Calculated properties

compound & space group & system & experiment & method & calculated energy band gap [eV] \\
\hline
Ga1 S1 Se1 Tl1 & P6_3mc, #186 & under uniaxial strain of +3.6% in the [11-20] direction, other dimensions fixed & - & PBEsol+D3(BJ) & 0.25 \\
dibismuth tritelluride (Bi2Te3) & P-3m1, #164 & biaxial ε∥ = +2%, (0001) plane & unstrained Bi2Te3 (Sb2Te3 type): band gap = 0.13 eV (single crystal, 290 K, indirect, nearly intrinsic crystal, optical transmission) & HSE06+D3 & 0.95 \\